parawollastonite (CaSiO3), T = 600 K by r²SCAN → median free path (heat carriers) 16 nm, median speed (heat carriers) 3.8 km/s, median lifetime (heat carriers) 4.0 ps
Th2Rb2S5 (Cmce) by r2SCAN+rVV10 → rms displacement along one axis at 0 K (Rb) 0.052 Å, rms displacement along one axis at 0 K (Th) 0.032 Å, rms displacement along one axis at 0 K (S) 0.054 Å
AlCuSiSe4 (I-4) by HSE → electronic permittivity 6.15, refractive index 2.48, birefringence 0.040, reflectance below the gap 0.181, electronic polarisability 24.5 Å³ per formula unit
Lu2CaO4 (Cmcm) by r²SCAN → rms displacement along one axis at 0 K (Ca) 0.049 Å, rms displacement along one axis at 0 K (Lu) 0.029 Å, rms displacement along one axis at 0 K (O) 0.055 Å